Within DFT (PBE), a 2D sheet of As2Se3 is found to have a calculated band gap of 1.74 eV. Within hybrid DFT (HSE06), BeZnO2 [P3m1, #156] is found to have a calculated band gap of 3.89 eV. Within DFT (r2SCAN), a (11-20)-oriented surface of MgCd2O3 [P3m1, #156] (3.5 Å thick film) is found to have a calculated band gap of 2.14 eV. A 2D sheet of BiSbSTe2 [R3m, #160] (thickness of 2 layers) was studied in PBE+D3, where its calculated band gap equals 0.36 eV.